TaNbRu4Cu2 (I4/mmm)
functional: DFT (PBEsol)
lowest zone-centre optic mode frequency (negative when imaginary): 77.42 cm-1